Y on Si's site in β-Si3N4 (P63/m) (charge -1) was studied in r2SCAN, where its Y off-centering distance d_off equals 0.18 Å.